According to RPBE//rev-vdW-DF2, the reaction CH3CH2OH* → CH3CHOH* + H* on Rh(111) precovered with 1.9 (EtCp) per nm² (1.57 nm² cell) (remark: the reactant is unbound in this method, so this means little) has a barrier height from the adsorbed reactant to the transition state of 0.73 eV.

At the optB88-vdW//rev-vdW-DF2 level, the reaction cyclo[C(CH3)N(CH3)SiN(CH3)]* → SiN(C(CH3)(NCH3))(CH3)* on Ni/Si-terminated NiSi(010) (axes b < a < c) (remark: the same calculation in rev-vdW-DF2 missed its lab check) shows a barrier height from the adsorbed reactant to the transition state of 0.16 eV.

According to rev-vdW-DF2, the reaction MoH2(cyclo[CCHCHCHCH])(Cp)* → MoH2(Cp)* + cyclo[CCHCHCHCH]* on Si-terminated Mo5Si3(110) (remark: this method missed its lab check) has a barrier height from the adsorbed reactant to the transition state of 0.50 eV.

According to r2SCAN+rVV10//rev-vdW-DF2, Cl atom transfer from adsorbed AlHCl2 to the Al-terminated Ni2Al3(10-11) surface, leaving AlHCl* (remark: the same calculation in rev-vdW-DF2 missed its lab check) has a barrier height from the adsorbed reactant to the transition state of 0.34 eV and a transition-state energy referenced to the vapor-phase reactant of -2.17 eV.

According to optB88-vdW//rev-vdW-DF2, *N(CH3)2 → *CH3NCH2 + *H on the Co/Si-terminated CoSi2(110) facet (remark: the same calculation in rev-vdW-DF2 missed its lab check) has a barrier height from the adsorbed reactant to the transition state of 1.27 eV.

According to RPBE//rev-vdW-DF2, the reaction H2* → 2 H* on Si-terminated MnP-type RhSi(011) (axes b < a < c) precovered with 12.6 Si per nm² (cell cross-section 1.58 nm^2) (remark: the search may have missed a lower arrangement of the layer) has a barrier height from the adsorbed reactant to the transition state of 0.72 eV, an activation barrier for the back reaction starting from separately adsorbed products of 1.32 eV, a transition-state energy referenced to the vapor-phase reactant of 0.74 eV and a coverage-induced shift of the transition-state energy from its clean-surface value, both relative to the gas phase of 0.34 eV.

According to optB88-vdW//rev-vdW-DF2, the surface reaction AlH(CH3)2(a) → AlH(CH3)(a) + CH3(a) on Al-terminated Al3Ti(110) with Cl preadsorbed at 10.0 atoms nm⁻² (cell cross-section 1.4 nm^2) (remark: the same calculation in rev-vdW-DF2 missed its lab check on clean surfaces' barriers; the surface itself rearranges; an adsorbed state may be short-lived; the layer has a lower arrangement that the search missed; may include a further rebuilding of the surface; only an estimate, as no saddle converged) has a barrier height from the adsorbed reactant to the transition state of 1.10 eV.

At the RPBE//rev-vdW-DF2 level, the reaction SiBrCl* → SiBr* + Cl* on Si-terminated ZrSi2(021) (axes c < a < b) (remark: the saddle is mainly another motion than the bond's breaking) shows a barrier height from the adsorbed reactant to the transition state of 0.29 eV.

At the rev-vdW-DF2 level, the reaction AlH2(Me-amd)* → AlH2* + Me-amd* on Al-terminated NiAl(100) (Me-amd: N,N'-dimethylacetamidinate) (remark: this method missed its lab check; the barrier may be far too high, as the path may not begin at the reactant's lowest pose) shows a barrier height from the adsorbed reactant to the transition state of 0.84 eV and a transition-state energy referenced to the vapor-phase reactant of -2.86 eV.

At the RPBE//rev-vdW-DF2 level, the reaction AlH2(dmap)* → AlH2* + dmap* on Al/Cu-terminated θ-CuAl2(101) (dmap: 1-dimethylamino-2-propoxide) (remark: a bond is so stretched that an adsorbate may be little more than its pieces; the barrier may be far too high, as the path may not begin at the reactant's lowest pose; DFT didn't follow the whole path) shows a barrier height from the adsorbed reactant to the transition state of 0.99 eV.

At the optB88-vdW//rev-vdW-DF2 level, the reaction HCO* → CO* + H* on Al-terminated D023-ZrAl3(110) (remark: the same calculation in rev-vdW-DF2 missed its lab check; the barrier may be too low, as DFT didn't follow the whole path) shows a barrier height from the adsorbed reactant to the transition state of 1.18 eV.

According to optB88-vdW//rev-vdW-DF2, the reaction HCHO* → CH2* + O* on Ru(0001) precovered with 9.8 CO per nm² (1.02 nm² cell) (remark: the same calculation in rev-vdW-DF2 missed its lab check on clean surfaces' barriers) has a barrier height from the adsorbed reactant to the transition state of 1.13 eV, an activation barrier for the back reaction starting from separately adsorbed products of 1.76 eV and a coverage-induced shift of the transition-state energy from its clean-surface value, both relative to the gas phase of 0.49 eV.

According to RPBE//rev-vdW-DF2, the reaction H2* → 2 H* on Si-terminated TaSi2(10-12) precovered with 15.7 H per nm² (cell cross-section 1.53 nm^2) (remark: the surface itself rearranges; the layer rearranges into a lower form than its reference; the layer has a lower arrangement that the search missed; counts from the reactant's rearranged layer; the search may have missed a lower arrangement of the layer; DFT didn't follow the whole path) has a barrier height from the adsorbed reactant to the transition state of 1.16 eV.

According to optB88-vdW//rev-vdW-DF2, WCl3* dissociation to WCl2* + Cl* at the (110) surface of tungsten (remark: the same calculation in rev-vdW-DF2 missed its lab check; the saddle is mainly another motion than the bond's breaking) has a barrier height from the adsorbed reactant to the transition state of 0.41 eV.

According to rev-vdW-DF2, the reaction SiHI2* → SiHI* + I* on Si/Ti-terminated Ti5Si3(0001) (remark: this method missed its lab check; the program warned about an electronic state; further bonds break past the saddle) has a barrier height from the adsorbed reactant to the transition state of 0.78 eV.

According to rev-vdW-DF2, the reaction (EtCp)* → cyclo[C(CH2CH2)CHCHCHCH]* + H* on Al/Ru-terminated RuAl(110) (remark: this method missed its lab check) has a barrier height from the adsorbed reactant to the transition state of 0.50 eV.

At the r2SCAN+rVV10//rev-vdW-DF2 level, the decomposition of AlH(CH3)2* to Al(CH3)2* + H* over Al/Sc-terminated Al3Sc(111) in the presence of coadsorbed CH3 (8.6 nm⁻²) (cell cross-section 1.16 nm^2) (remark: the same calculation in rev-vdW-DF2 missed its lab check on clean surfaces' barriers) shows a barrier height from the adsorbed reactant to the transition state of 0.89 eV, an activation barrier for the back reaction starting from separately adsorbed products of 0.93 eV and a transition-state energy referenced to the vapor-phase reactant of 0.29 eV.

According to optB88-vdW//rev-vdW-DF2, the reaction SiBr2CH3* → CH3* + SiBr2* on Mo/Si-terminated tetragonal MoSi2(110) (remark: the same calculation in rev-vdW-DF2 missed its lab check) has a barrier height from the adsorbed reactant to the transition state of 1.59 eV.

According to r2SCAN+rVV10//rev-vdW-DF2, the reaction Ir(C2H4)2(acac)* → Ir(CH3C(O)CC(CH3)O)(C2H4)2* + H* on Ir(111) precovered with 5.6 CO per nm² (1.61 nm² cell, acac: acetylacetonate) (remark: the same calculation in rev-vdW-DF2 missed its lab check on clean surfaces' barriers; the barrier may be too high, as the path starts above the reactants' lowest state) has a barrier height from the adsorbed reactant to the transition state of 0.84 eV and a transition-state energy referenced to the vapor-phase reactant of -1.41 eV.

According to RPBE//rev-vdW-DF2, the reaction CoO(Cp)* → Co(Cp)* + O* on Co(0001) has a barrier height from the adsorbed reactant to the transition state of 0.46 eV.

At the optB88-vdW//rev-vdW-DF2 level, SiHF2* → SiF2* + H* on Si-terminated HfSi(210) (b < c < a) (remark: the same calculation in rev-vdW-DF2 missed its lab check) shows a barrier height from the adsorbed reactant to the transition state of 0.37 eV.

According to rev-vdW-DF2, SiH2I2* → SiHI2* + H* on Co/Si-terminated CoSi(100) with 1.9 Cp/nm² preadsorbed (cell cross-section 1.56 nm^2) (remark: this method missed its lab check on clean surfaces' barriers; it may split as it lands) has a barrier height from the adsorbed reactant to the transition state of 0.40 eV.

At the RPBE//rev-vdW-DF2 level, the reaction Hf(NH)F2* → HfF2* + NH* on Hf/N-terminated HfN(100) shows a barrier height from the adsorbed reactant to the transition state of 2.24 eV.

At the optB88-vdW//rev-vdW-DF2 level, CH3CH2OH* → CH3CH2O* + H* on Cp-precovered Mo(110) (2.3 Cp/nm²) (cell cross-section 1.75 nm^2) (remark: the same calculation in rev-vdW-DF2 missed its lab check on clean surfaces' barriers) shows a barrier height from the adsorbed reactant to the transition state of 0.35 eV and an activation barrier for the back reaction starting from separately adsorbed products of 1.93 eV.